Calculations on an Ir dopant on a Si site (Ir(Si)) in 3C-silicon carbide (F-43m, cubic) (total magnetization (μB): 0 for q = +1, 1 for q = 0) with DFT-HSE06 yield a ΔQ (+1/0) of 0.70 amu^½ Å and a maximum ionic displacement between the +1 and 0 charge states of 0.06 Å.